Formula & Space group & Case & Method & Remark & Ionization energy [eV] & experimental value \\
\hline
ErCu3Se3 & P-31m & (11-21) surface & r2SCAN & 4f levels left out & 4.59 & - \\
Ca2NiIrO6 & P21/c & (010) surface & r2SCAN & - & 5.78 & - \\
(100)-oriented KV$_{2}$Te$_{3}$ surface & P2$_{1}$/m, monoclinic & - & r2SCAN+rVV10 & - & 2.11 & - \\
(11$\bar{1}$)-oriented FeGaO$_{4}$ surface & P2$_{1}$/c, monoclinic & - & r2SCAN & - & 7.81 & - \\
(101)-oriented RbVN$_{2}$ surface & I$\bar{4}$2d, tetragonal & - & r2SCAN+rVV10 & - & 2.94 & - \\
(100)-oriented SrCu$_{2}$O$_{2}$ surface & I4$_{1}$/amd, tetragonal & - & r2SCAN & - & 3.79 & - \\
CaYAlO$_{4}$ (CALYO) & R3m, rhombohedral & (11$\bar{2}$0) face & r2SCAN & - & 4.98 & - \\
TlAgCdTe3 & Cm & (010) surface & r2SCAN+rVV10 & - & 5.22 & - \\
(100)-oriented rock-salt calcium telluride surface & - & - & r2SCAN+rVV10 & - & 4.87 & - \\
(10$\bar{1}$0)-oriented cinnabar-type mercury selenide surface & P3$_{2}$21, trigonal & - & r2SCAN+rVV10 & - & 5.68 & HgSe (F-43m): ionisation energy = 5.8 eV (photoelectric threshold) \\
(101)-oriented ordered CdGeAs$_{1.5}$P$_{0.5}$ surface & C2, monoclinic & - & r2SCAN & - & 5.15 & - \\
Ag2Te2O7 & Imma & (100) surface & r2SCAN & - & 5.17 & - \\
(111)-oriented MgVO$_{3}$ surface & Cmcm, orthorhombic & - & r2SCAN & - & 4.45 & - \\
(116)-oriented Ga$_{2}$AlSb$_{3}$ surface & I$\bar{4}$m2, tetragonal & - & r2SCAN & - & 4.84 & - \\
(110)-oriented La$_{3}$AlSe$_{6}$ surface & Cmc2$_{1}$, orthorhombic & - & r2SCAN & - & 4.94 & - \\
(112)-oriented CuAu-ordered Ga$_{0.5}$Al$_{0.5}$As surface & - & - & r2SCAN & - & 5.41 & - \\
KScS2 & R-3m & (10-14) surface & r2SCAN & - & 4.93 & - \\
(110)-oriented ZnBeTe$_{2}$ surface & I$\bar{4}$2d, tetragonal & - & r2SCAN & - & 5.48 & - \\
(10$\bar{1}$4)-oriented NiGe(BO$_{3}$)$_{2}$ surface & R$\bar{3}$, rhombohedral & - & r2SCAN & - & 7.14 & - \\
(010)-oriented YWO$_{4}$ surface & Cmmm, orthorhombic & - & r2SCAN & - & 4.33 & - \\
(001)-oriented BaAl$_{2}$Ti$_{2}$O$_{8}$ surface & C2/c, monoclinic & - & r2SCAN & - & 6.16 & - \\
(101)-oriented Y$_{12}$Bi$_{3}$SbO$_{28}$ surface & C2/m, monoclinic & - & r2SCAN & - & 6.13 & - \\
(102)-oriented CuHg$_{2}$BSe$_{4}$ surface & I$\bar{4}$2m, tetragonal & - & r2SCAN+rVV10 & - & 5.25 & - \\
Cs3ZnBr5 & I4/mcm & (100) surface & r2SCAN+rVV10 & - & 5.77 & - \\
(001)-oriented NaSrYWO$_{6}$ surface & P2$_{1}$, monoclinic & - & r2SCAN & - & 5.40 & - \\
Y4In2O & I4/mmm & (001) surface & r2SCAN+rVV10 & - & 3.33 & - \\
(10$\bar{1}$)-oriented Ca$_{3}$Al$_{3}$N$_{5}$ surface & P$\bar{1}$, triclinic & - & r2SCAN+rVV10 & - & 3.34 & - \\
HfSnO4 & P2/c & (11-1) surface & r2SCAN & - & 7.20 & - \\
CuHg2AlTe4 & I-42m & (001) surface & r2SCAN & - & 4.95 & - \\
LiAlS$_{2}$ (lithium aluminum disulfide) & I$\bar{4}$2d, tetragonal & (110) face & r2SCAN & - & 6.60 & - \\
SrCd3O4 & Cmmm & (201) surface & r2SCAN & - & 4.53 & - \\
(11$\bar{2}$0)-oriented hexagonal gadolinium indate surface & - & - & r2SCAN & - & 5.86 & - \\